Relaxed structures from a DFT study of interstitial O near the interface of amorphous Al2O3 on amorphous InGa3Zn2O8

They can include metastable forms and reference structures, such as a clean host or a free molecule. Learned potentials proposed many of the starting structures, and made any amorphous part.

A periodic cell (Al52Ga30In10O159Zn20, charge +1, net moment 1 μB), relaxed in r2SCAN:
271
Lattice="11 0 0 0 11 0 0 0 25.3497" pbc="T T T"
O 7.861 9.373 0.224
Ga 8.336 3.918 0.301
O 0.294 9.915 0.288
In 2.513 3.904 0.448
Zn 7.56 0.322 0.671
Zn 3.62 0.683 0.728
O 5.576 7.215 0.69
Ga 9.589 9.096 0.94
Ga 5.528 5.24 0.957
Ga 3.444 7.354 1.031
O 8.969 5.477 1.141
O 5.802 3.196 1.211
O 3.678 5.476 1.165
O 1.526 7.74 1.218
In 0.006 6.2 1.288
O 8.996 2.823 1.635
O 3.008 2.299 1.693
Zn 10.938 2.874 1.733
O 3.311 10.079 1.726
O 0.379 0.995 1.793
Zn 1.45 9.723 1.919
O 8.995 10.562 2.122
O 6.281 0.347 2.16
O 0.815 4.464 2.326
O 9.868 7.8 2.338
Ga 6.044 2.085 2.618
O 6.015 5.52 2.782
Zn 8.307 6.399 2.767
O 3.945 7.813 2.799
O 7.26 8.002 3.064
Ga 10.285 0.373 3.178
Zn 8.714 3.646 3.323
Ga 5.636 7.289 3.353
Ga 2.832 2.009 3.471
Ga 3.864 9.85 3.454
In 7.296 10.016 3.45
O 0.385 9.834 3.61
O 7.281 2.432 3.944
O 4.657 2.533 3.864
Zn 4.786 4.569 3.889
O 0.955 6.716 3.854
Ga 10.719 8.073 3.967
O 2.872 0.332 4.12
Ga 1.285 4.812 4.082
O 10.009 1.877 4.275
O 8.725 5.241 4.299
Zn 2.796 7.135 4.332
O 5.437 9.764 4.393
O 1.761 2.947 4.584
O 3.124 5.214 4.668
O 8.684 10.68 4.906
O 2.969 8.908 5.043
Zn 1.622 10.343 5.137
Ga 8.317 1.514 5.218
O 5.196 7.22 5.174
Ga 5.5 2.443 5.561
O 5.912 4.255 5.601
O 10.048 7.994 5.641
O 0.533 4.707 5.821
Zn 10.703 2.923 5.867
Ga 4.643 8.85 5.976
O 6.667 1.141 6.124
In 7.81 5.003 6.205
Zn 4.804 5.84 6.392
O 8.757 2.874 6.488
In 2.446 3.85 6.53
Zn 10.765 6.327 6.607
O 4.054 2.423 6.726
In 9.124 9.564 6.681
O 0.576 10.29 6.696
O 4.544 10.448 6.991
O 7.09 9.151 7.197
O 0.956 2.461 7.428
Ga 6.323 10.803 7.396
O 9.195 5.744 7.476
O 1.358 7.046 7.484
O 6.318 5.993 7.633
O 3.649 5.075 7.73
Zn 1.497 0.594 7.761
O 4.226 8.044 7.77
Ga 0.872 8.741 7.774
O 8.839 0.251 8.056
Ga 4.437 1.905 8.44
In 8.024 2.22 8.453
O 10.122 8.85 8.452
O 6.119 1.161 8.7
Zn 2.922 6.701 8.687
Ga 3.861 9.778 8.663
In 6.18 7.806 8.761
O 3.135 0.728 8.888
Ga 5.453 4.816 8.928
O 2.039 9.499 8.931
O 7.133 3.994 9.098
Ga 0.375 2.75 9.197
Zn 8.782 5.148 9.243
O 9.65 3.227 9.488
O 5.49 9.69 9.62
O 0.252 0.875 9.679
O 4.507 3.283 9.652
O 1.628 3.966 9.789
Ga 9.585 10.939 9.762
O 4.843 6.287 9.922
O 7.799 7.255 9.934
Ga 9.512 7.89 9.885
O 10.143 6.242 10.31
Zn 1.902 0.04 10.362
O 8.201 1.008 10.538
Zn 6.288 0.233 10.556
O 2.24 6.924 10.684
Ga 3.083 3.343 10.796
O 9.768 9.466 10.947
In 0.805 5.432 11.173
O 2.98 9.827 11.353
O 2.453 1.761 11.509
In 9.129 2.64 11.579
Zn 7.748 6.299 11.694
Ga 4.302 6.39 11.703
Ga 2.178 8.331 11.946
O 5.292 1.04 12.023
O 10.984 3.581 11.964
O 3.465 4.67 12.034
O 8.197 4.475 12.116
O 5.983 6.864 12.362
Zn 3.662 0.175 12.55
O 10.308 1.135 12.695
Ga 1.089 1.594 12.774
Ga 9.79 9.069 12.782
O 8.42 7.826 12.911
O 3.449 7.479 13.018
O 0.589 8.351 12.995
Ga 6.156 1.9 13.349
O 0.598 5.681 13.301
O 1.93 0.098 13.519
Ga 6.649 8.177 13.501
O 8.009 2.12 13.575
O 5.962 3.696 13.627
Al 0.044 4.082 13.69
O 6.388 9.97 13.697
Zn 4.075 4.147 13.757
Al 7.8 4.107 13.799
O 1.264 2.862 14.063
Al 0.657 7.095 14.304
O 9.612 10.092 14.29
Ga 9.489 1.016 14.405
O 9.516 4.033 14.575
O 7.46 5.603 14.766
Al 3.701 7.486 14.838
O 5.45 1.359 15.046
O 4.158 5.677 15.038
O 5.687 7.587 15.069
O 3.274 9.296 15.111
Al 1.913 10.479 15.153
Al 6.258 10.781 15.205
O 2.046 6.789 15.3
O 10.264 7.366 15.306
O 3.266 3.405 15.505
Al 5.848 5.753 15.616
O 7.934 0.43 15.709
Al 8.75 6.49 15.697
O 10.497 1.878 15.818
Al 1.45 2.5 15.839
Al 2.517 5.112 15.876
Al 9.754 9.151 15.861
O 8.154 8.167 15.994
O 2.275 0.943 16.063
O 0.82 4.259 16.101
O 0.551 9.716 16.061
Al 4.767 2.669 16.161
Al 9.851 3.551 16.377
O 5.847 4.067 16.443
O 5.669 9.805 16.5
Al 6.513 8.186 16.707
Al 3.994 9.367 16.739
O 8.706 10.588 16.682
O 8.987 5.158 16.908
O 8.163 2.796 16.974
O 4.066 7.659 17.023
O 6.646 6.346 17.174
Al 7.352 4.345 17.357
Al 8.125 1.141 17.573
O 2.663 5.295 17.617
O 4.372 1.916 17.666
O 2.875 10.191 17.697
O 1.588 2.53 17.824
Al 1.077 9.637 17.803
Al 2.716 1.019 17.952
Al 2.878 6.975 18.125
O 10.367 3.471 18.223
Al 1.214 4.346 18.242
O 1.439 7.967 18.236
O 6.619 0.599 18.317
O 10.265 9.147 18.315
O 6.862 8.53 18.423
O 0.175 5.757 18.577
O 0.93 0.221 18.664
Al 10.99 1.836 18.674
O 9.407 0.925 18.778
Al 9.53 5.072 18.936
Al 7.291 6.828 18.883
Al 10.791 7.459 18.985
O 7.536 4.774 19.074
O 9.031 6.859 19.062
Al 5.221 1.565 19.226
Al 6.45 10.066 19.33
Al 9.52 10.275 19.482
O 3.47 0.944 19.691
O 3.52 6.78 19.752
O 4.842 9.319 19.754
O 1.924 4.254 20.045
O 6.066 6.487 20.147
O 6.067 2.877 20.181
O 7.981 9.941 20.28
O 0.563 1.898 20.357
Al 6.233 4.677 20.532
Al 1.052 0.144 20.553
O 5.78 0.437 20.6
Al 4.86 7.75 20.598
O 2.186 9.737 20.642
O 9.856 4.738 20.668
O 0.226 7.494 20.72
Al 3.866 10.499 20.698
Al 2.99 5.468 20.79
O 10.479 10.369 20.917
Al 1.416 3.063 21.266
O 4.444 4.607 21.362
Al 0.119 5.82 21.548
Al 6.681 1.731 21.558
Al 1.776 8.153 21.566
O 6.394 8.436 21.789
O 1.881 6.246 21.923
O 3.676 8.151 21.908
O 8.361 2.379 21.977
O 7.272 4.89 22.038
Al 7.728 9.642 21.998
Al 8.952 4.232 22.111
O 2.78 2.478 22.286
O 1.117 0.393 22.352
O 0.488 3.998 22.407
O 3.991 10.938 22.504
Al 4.23 3.424 22.679
Al 10.717 10.217 22.705
O 7.079 0.121 22.785
O 9.856 5.973 22.835
O 9.181 9.08 22.83
O 5.709 2.472 22.87
Al 2.584 0.857 23.089
O 0.893 8.819 23.078
O 5.066 6.327 23.436
Al 6.661 5.759 23.457
Al 4.264 7.837 23.508
Al 5.445 10.827 23.533
Al 8.789 1.774 23.6
Al 9.341 7.455 23.595
O 10.069 0.579 23.96
O 9.338 3.613 23.953
O 5.525 9.09 23.996
Al 0.111 4.009 24.092
O 7.663 7.095 24.063
O 4.114 3.503 24.447
O 2.188 0.592 24.748
O 2.973 8.036 24.666
Al 5.758 2.592 24.781
O 6.717 4.597 24.847
Al 1.138 8.396 24.82
O 5.185 0.848 24.932
O 7.58 1.949 24.891
O 0.976 5.215 25.009
O 10.351 7.705 25.027
O 0.6 2.646 25.12
Al 6.67 8.19 25.071
Al 0.486 0.785 25.285

A periodic cell (Al52Ga30In10O159Zn20), relaxed in r2SCAN:
271
Lattice="11 0 0 0 11 0 0 0 25.3497" pbc="T T T"
Ga 8.364 3.903 0.235
O 7.868 9.379 0.237
O 0.283 9.913 0.295
In 2.51 3.906 0.442
Zn 7.578 0.337 0.728
Zn 3.611 0.679 0.702
O 5.616 7.193 0.763
Ga 9.586 9.092 0.935
Ga 5.538 5.231 0.966
Ga 3.432 7.342 1.013
O 5.79 3.192 1.216
O 3.68 5.47 1.168
O 8.951 5.458 1.164
O 1.511 7.731 1.208
In 10.982 6.192 1.259
O 8.972 2.815 1.617
O 2.991 2.295 1.682
Zn 10.916 2.871 1.708
O 3.294 10.095 1.728
O 0.361 0.993 1.78
Zn 1.442 9.711 1.914
O 8.982 10.558 2.142
O 6.267 0.347 2.179
O 0.788 4.461 2.324
O 9.857 7.795 2.328
Ga 6.027 2.089 2.625
O 6.002 5.497 2.807
Zn 8.298 6.397 2.776
O 3.918 7.814 2.789
O 7.253 7.99 3.116
Ga 10.283 0.377 3.172
Zn 8.681 3.666 3.284
Ga 5.613 7.277 3.323
Ga 2.812 2.009 3.46
Ga 3.844 9.851 3.453
In 7.278 10.007 3.471
O 0.372 9.829 3.603
O 7.267 2.444 3.947
O 4.637 2.533 3.869
Zn 4.761 4.569 3.906
O 0.941 6.714 3.867
Ga 10.703 8.07 3.959
O 2.855 0.338 4.123
Ga 1.258 4.808 4.08
O 9.997 1.862 4.281
O 8.711 5.23 4.311
Zn 2.784 7.132 4.338
O 5.412 9.767 4.399
O 1.742 2.943 4.579
O 3.097 5.205 4.681
O 8.654 10.68 4.925
O 2.943 8.913 5.04
Zn 1.598 10.35 5.132
Ga 8.299 1.518 5.216
O 5.144 7.216 5.157
Ga 5.476 2.444 5.568
O 5.888 4.254 5.623
O 10.006 7.987 5.621
O 0.508 4.694 5.822
Zn 10.691 2.905 5.863
Ga 4.615 8.847 5.974
O 6.642 1.14 6.121
In 7.793 4.985 6.216
Zn 4.784 5.853 6.404
O 8.746 2.858 6.502
In 2.428 3.856 6.531
Zn 10.731 6.326 6.583
O 4.032 2.429 6.734
In 9.103 9.56 6.685
O 0.532 10.291 6.677
O 4.517 10.443 6.988
O 7.064 9.157 7.19
O 0.945 2.448 7.431
O 1.354 7.047 7.407
Ga 6.292 10.805 7.394
O 9.182 5.729 7.487
O 6.295 6.009 7.643
O 3.629 5.085 7.747
Ga 0.853 8.729 7.737
Zn 1.484 0.572 7.761
O 4.197 8.04 7.786
O 8.837 0.239 8.078
Ga 4.425 1.915 8.449
O 10.11 8.789 8.417
In 8.018 2.21 8.474
O 6.107 1.165 8.701
Zn 2.861 6.697 8.694
Ga 3.839 9.782 8.666
In 6.16 7.82 8.768
O 3.128 0.733 8.887
Ga 5.429 4.827 8.934
O 2.002 9.536 8.877
O 7.109 3.992 9.06
Ga 0.361 2.74 9.197
Zn 8.754 5.122 9.25
O 9.64 3.22 9.518
O 5.475 9.707 9.609
O 0.238 0.879 9.698
O 4.49 3.291 9.658
O 1.604 3.957 9.805
Ga 9.571 10.957 9.785
Ga 9.499 7.89 9.879
O 4.853 6.292 9.969
O 7.77 7.324 9.953
Zn 1.894 0.041 10.357
O 10.036 6.218 10.374
Zn 6.278 0.232 10.566
O 8.188 1.014 10.557
O 2.043 6.938 10.564
Ga 3.067 3.346 10.811
O 9.815 9.474 10.927
In 0.731 5.397 11.181
O 2.981 9.797 11.302
O 2.437 1.744 11.494
In 9.146 2.62 11.644
Zn 7.852 6.315 11.706
Ga 4.483 6.342 11.779
Ga 2.186 8.272 11.851
O 5.281 1.007 12.045
O 10.992 3.554 12.043
O 3.518 4.671 12.03
O 8.163 4.451 12.1
O 6.108 6.896 12.428
Zn 3.643 0.146 12.528
O 10.271 1.096 12.768
Ga 1.05 1.556 12.755
Ga 9.866 9.107 12.765
O 3.48 7.452 12.931
O 8.532 7.832 12.901
O 0.636 8.342 12.974
O 0.652 5.665 13.289
Ga 6.153 1.855 13.382
O 1.922 0.054 13.488
O 8 2.117 13.588
O 5.941 3.663 13.643
Ga 6.802 8.22 13.594
Al 0.146 4.074 13.82
Zn 4.044 4.083 13.758
Al 7.795 4.076 13.788
O 6.57 10.023 13.754
O 1.376 2.8 14.014
Al 0.693 7.085 14.271
O 9.713 10.069 14.322
Ga 9.429 0.984 14.53
O 9.519 4.031 14.552
O 7.453 5.579 14.745
Al 3.731 7.494 14.754
O 4.157 5.676 14.989
O 5.511 1.351 15.099
O 5.669 7.587 15.051
O 3.33 9.293 15.075
Al 1.955 10.464 15.127
O 2.085 6.837 15.272
O 10.296 7.315 15.294
Al 6.494 10.841 15.285
O 3.294 3.41 15.525
Al 5.841 5.761 15.585
Al 8.739 6.486 15.644
O 10.56 1.923 15.844
Al 1.504 2.511 15.795
O 0.828 4.306 15.842
Al 2.524 5.145 15.846
O 8.097 8.191 15.77
Al 9.854 9.043 15.786
O 8.085 0.396 15.867
O 2.294 0.934 16.048
O 0.645 9.656 16.084
Al 4.816 2.686 16.155
Al 9.865 3.595 16.349
O 5.843 4.115 16.464
O 5.746 9.813 16.477
Al 6.537 8.186 16.685
Al 4.085 9.367 16.686
O 8.166 2.887 16.933
O 9.046 5.211 16.881
O 4.136 7.67 17.05
O 6.731 6.356 17.134
Al 7.379 4.439 17.329
Al 8.075 1.218 17.447
O 9.366 9.345 17.531
O 2.656 5.316 17.595
O 4.397 1.939 17.659
O 2.99 10.208 17.667
O 1.643 2.598 17.762
Al 1.268 9.652 17.788
Al 2.767 1.042 17.921
O 10.417 3.504 18.176
Al 2.965 6.982 18.157
O 1.49 7.959 18.241
O 6.644 0.62 18.312
Al 1.318 4.342 18.369
O 6.88 8.524 18.409
Al 0.034 1.852 18.548
O 10.459 9.208 18.52
O 1.018 0.261 18.592
O 9.446 0.925 18.551
O 0.246 5.719 18.651
Al 7.351 6.849 18.89
Al 9.563 5.063 18.954
O 9.115 6.893 19.037
Al 10.894 7.395 19.044
O 7.622 4.805 19.057
Al 5.236 1.574 19.21
Al 6.46 10.063 19.326
Al 9.476 10.414 19.474
O 3.491 0.958 19.68
O 4.833 9.365 19.701
O 3.559 6.807 19.791
O 6.061 2.942 20.121
O 2.017 4.25 20.087
O 6.072 6.459 20.072
O 0.585 1.945 20.26
O 7.993 10.042 20.256
Al 1.08 0.195 20.509
Al 6.249 4.726 20.52
O 5.813 0.495 20.617
O 2.177 9.761 20.606
O 9.869 4.722 20.693
O 0.282 7.506 20.749
Al 5.012 7.835 20.662
Al 3.873 10.496 20.691
Al 3.048 5.513 20.846
O 10.484 10.469 20.868
Al 1.428 3.051 21.274
O 4.483 4.632 21.407
Al 6.651 1.845 21.481
Al 0.145 5.819 21.59
Al 1.827 8.169 21.58
O 6.333 8.526 21.704
O 3.68 8.204 21.906
Al 7.674 9.549 21.936
O 8.335 2.348 21.976
O 7.275 4.899 22.038
O 1.906 6.252 21.961
Al 8.951 4.217 22.156
O 1.129 0.443 22.306
O 2.801 2.474 22.281
O 0.515 4 22.413
O 4.019 10.94 22.499
Al 10.72 10.222 22.648
Al 4.235 3.431 22.688
O 9.19 9.065 22.743
O 9.869 6.033 22.807
O 7.19 0.094 22.876
O 5.719 2.484 22.855
Al 2.601 0.849 23.079
O 0.915 8.865 23.066
Al 8.523 1.367 23.473
Al 6.656 5.781 23.459
O 5.074 6.386 23.479
Al 4.301 7.918 23.505
Al 9.325 7.482 23.573
Al 5.468 10.807 23.555
O 10.032 0.499 23.907
O 9.323 3.756 23.947
Al 0.086 3.981 24.089
O 7.658 7.117 24.075
O 5.452 9.154 24.192
O 4.113 3.513 24.447
O 2.166 0.571 24.728
O 2.962 8.022 24.652
Al 5.764 2.612 24.782
O 6.7 4.584 24.836
Al 1.137 8.404 24.805
O 5.165 0.887 24.909
O 7.583 1.923 24.879
O 0.969 5.183 25.009
O 10.349 7.715 25.006
O 0.565 2.613 25.104
Al 6.653 8.201 25.101
Al 0.458 0.77 25.26

A periodic cell (Al52Ga30In10O159Zn20, charge +1, net moment 1 μB), relaxed in r2SCAN:
271
Lattice="11 0 0 0 11 0 0 0 25.3497" pbc="T T T"
Ga 8.369 3.888 0.232
O 7.877 9.38 0.239
O 0.293 9.911 0.303
In 2.517 3.901 0.433
Zn 7.598 0.343 0.73
Zn 3.614 0.672 0.71
O 5.598 7.18 0.704
Ga 9.595 9.09 0.939
Ga 5.543 5.224 0.973
Ga 3.439 7.333 1.027
O 8.952 5.451 1.148
O 5.802 3.2 1.22
O 3.684 5.46 1.182
O 1.522 7.725 1.217
In 10.986 6.186 1.254
O 8.992 2.803 1.61
O 3.001 2.296 1.681
Zn 10.936 2.874 1.711
O 3.306 10.087 1.74
O 0.38 0.994 1.789
Zn 1.452 9.705 1.922
O 8.996 10.558 2.142
O 6.278 0.35 2.175
O 0.789 4.471 2.338
O 9.864 7.787 2.328
Ga 6.036 2.089 2.626
O 6.003 5.509 2.81
Zn 8.299 6.391 2.758
O 3.938 7.803 2.804
O 7.253 7.992 3.074
Ga 10.296 0.377 3.175
Zn 8.702 3.65 3.276
Ga 5.626 7.281 3.362
Ga 2.814 2.008 3.457
Ga 3.857 9.859 3.466
In 7.29 10.005 3.459
O 0.38 9.824 3.609
O 7.275 2.447 3.948
O 4.641 2.53 3.867
Zn 4.754 4.558 3.884
O 0.946 6.717 3.888
Ga 10.7 8.069 3.961
O 2.859 0.342 4.133
Ga 1.262 4.819 4.094
O 10.002 1.858 4.287
O 8.721 5.224 4.291
Zn 2.776 7.151 4.338
O 5.429 9.76 4.4
O 1.764 2.966 4.578
O 3.126 5.233 4.726
O 8.651 10.676 4.925
O 2.971 8.917 5.053
Zn 1.607 10.343 5.14
Ga 8.296 1.512 5.217
O 5.206 7.229 5.199
Ga 5.469 2.439 5.572
O 5.876 4.255 5.614
O 9.993 7.978 5.618
O 0.505 4.693 5.836
Zn 10.691 2.9 5.863
Ga 4.646 8.864 5.995
O 6.643 1.147 6.134
In 7.789 4.957 6.176
Zn 4.747 5.842 6.371
O 8.743 2.864 6.498
In 2.417 3.847 6.55
Zn 10.714 6.325 6.586
O 4.028 2.44 6.742
In 9.085 9.547 6.681
O 0.521 10.288 6.671
O 4.531 10.457 7.003
O 7.044 9.145 7.189
O 0.935 2.446 7.432
O 1.337 7.045 7.413
Ga 6.311 10.811 7.424
O 9.137 5.745 7.468
O 6.259 6.008 7.619
Ga 0.837 8.73 7.737
Zn 1.465 0.565 7.769
O 3.637 5.097 7.752
O 4.195 8.046 7.798
O 8.793 0.231 8.073
O 10.094 8.795 8.417
Ga 4.416 1.908 8.454
In 8.01 2.224 8.471
O 6.105 1.184 8.715
Zn 2.849 6.723 8.7
Ga 3.833 9.795 8.676
In 6.149 7.826 8.788
O 3.118 0.732 8.89
Ga 5.372 4.829 8.93
O 1.993 9.538 8.87
O 7.083 4.036 9.001
Ga 0.344 2.745 9.199
Zn 8.742 5.151 9.252
O 9.62 3.239 9.508
O 5.482 9.721 9.61
O 0.218 0.879 9.683
O 4.474 3.289 9.661
O 1.597 3.957 9.795
Ga 9.551 10.957 9.776
O 7.774 7.274 9.927
Ga 9.493 7.893 9.886
O 4.847 6.301 9.968
O 10.056 6.222 10.347
Zn 1.876 0.043 10.359
O 8.182 1.031 10.549
Zn 6.276 0.246 10.579
O 2.05 6.94 10.566
Ga 3.049 3.34 10.817
O 9.789 9.478 10.925
In 0.735 5.401 11.183
O 2.978 9.798 11.289
O 2.42 1.737 11.489
In 9.146 2.619 11.65
Zn 7.834 6.313 11.717
Ga 4.466 6.343 11.78
Ga 2.179 8.28 11.852
O 5.27 1.016 12.048
O 10.989 3.557 12.036
O 3.506 4.67 12.028
O 8.154 4.45 12.092
O 6.093 6.907 12.419
Zn 3.64 0.14 12.526
O 10.265 1.093 12.766
Ga 1.046 1.546 12.761
Ga 9.857 9.108 12.768
O 3.469 7.454 12.932
O 8.52 7.834 12.891
O 0.626 8.341 12.969
O 0.652 5.664 13.289
Ga 6.147 1.858 13.385
O 1.918 0.044 13.484
O 7.996 2.118 13.586
O 5.937 3.667 13.64
Ga 6.791 8.225 13.591
Al 0.144 4.073 13.817
Zn 4.04 4.081 13.757
Al 7.791 4.075 13.787
O 6.564 10.027 13.751
O 1.372 2.796 14.013
Al 0.69 7.085 14.272
O 9.711 10.068 14.324
Ga 9.425 0.982 14.531
O 9.517 4.029 14.548
O 7.452 5.58 14.741
Al 3.725 7.491 14.751
O 4.153 5.675 14.987
O 5.664 7.586 15.048
O 5.51 1.353 15.101
O 3.324 9.289 15.073
Al 1.948 10.459 15.125
O 2.081 6.836 15.276
O 10.291 7.316 15.291
Al 6.492 10.842 15.284
O 3.29 3.407 15.524
Al 5.838 5.759 15.582
Al 8.736 6.487 15.644
O 10.557 1.919 15.844
Al 1.503 2.505 15.795
O 0.825 4.301 15.845
Al 2.52 5.141 15.844
O 8.094 8.192 15.771
Al 9.848 9.043 15.789
O 8.084 0.394 15.868
O 2.293 0.925 16.049
O 0.643 9.65 16.087
Al 4.813 2.686 16.155
Al 9.867 3.595 16.346
O 5.842 4.114 16.462
O 5.744 9.814 16.477
Al 6.53 8.184 16.68
Al 4.082 9.367 16.678
O 8.167 2.887 16.934
O 9.045 5.21 16.881
O 6.729 6.356 17.133
O 4.141 7.672 17.055
Al 7.378 4.437 17.326
Al 8.08 1.218 17.446
O 9.365 9.351 17.539
O 2.657 5.311 17.593
O 4.398 1.938 17.66
O 3 10.203 17.679
O 1.642 2.59 17.762
Al 1.271 9.648 17.789
Al 2.769 1.039 17.921
Al 2.965 6.976 18.15
O 10.419 3.502 18.176
O 6.648 0.619 18.311
O 1.496 7.958 18.251
Al 1.316 4.336 18.363
O 6.876 8.524 18.405
Al 0.033 1.847 18.549
O 10.464 9.201 18.521
O 1.021 0.255 18.596
O 9.444 0.92 18.558
O 0.25 5.718 18.653
Al 9.566 5.062 18.947
Al 7.354 6.848 18.882
O 9.116 6.892 19.034
Al 10.895 7.392 19.045
O 7.617 4.808 19.056
Al 5.239 1.576 19.209
Al 6.468 10.068 19.31
Al 9.476 10.403 19.472
O 3.5 0.955 19.683
O 4.854 9.355 19.736
O 3.566 6.796 19.787
O 6.066 2.94 20.121
O 2.019 4.24 20.083
O 6.086 6.468 20.087
O 0.585 1.938 20.262
O 7.99 10.018 20.261
Al 1.078 0.189 20.509
Al 6.262 4.724 20.515
O 5.822 0.492 20.617
O 2.184 9.759 20.613
O 9.872 4.724 20.688
Al 4.979 7.8 20.653
Al 3.876 10.503 20.7
Al 3.046 5.499 20.84
O 0.277 7.505 20.754
O 10.48 10.464 20.874
Al 1.431 3.043 21.271
O 4.489 4.631 21.406
Al 6.66 1.844 21.477
Al 0.148 5.812 21.587
Al 1.821 8.167 21.582
O 6.335 8.539 21.706
O 3.681 8.198 21.91
O 8.344 2.347 21.965
O 7.287 4.891 22.034
O 1.91 6.25 21.953
Al 7.7 9.577 21.955
Al 8.962 4.204 22.146
O 1.133 0.439 22.307
O 2.804 2.47 22.283
O 0.518 3.995 22.408
O 4.024 10.939 22.504
Al 4.242 3.422 22.68
Al 10.729 10.225 22.655
O 9.88 6.019 22.818
O 9.2 9.065 22.754
O 7.204 0.105 22.88
O 5.723 2.471 22.855
Al 2.602 0.847 23.082
O 0.921 8.862 23.073
O 5.109 6.421 23.416
Al 8.548 1.4 23.48
Al 6.682 5.775 23.454
Al 4.298 7.937 23.514
Al 9.345 7.477 23.575
Al 5.479 10.835 23.555
O 10.041 0.505 23.915
O 9.329 3.722 23.939
Al 0.092 3.977 24.085
O 7.67 7.124 24.061
O 5.481 9.161 24.158
O 4.127 3.529 24.44
O 2.174 0.564 24.732
O 2.972 8.023 24.664
Al 5.768 2.619 24.783
O 6.702 4.587 24.83
Al 1.145 8.405 24.813
O 5.166 0.895 24.917
O 7.584 1.932 24.882
O 0.974 5.18 25.007
O 10.36 7.713 25.011
O 0.582 2.614 25.106
Al 6.668 8.205 25.092
Al 0.468 0.769 25.268
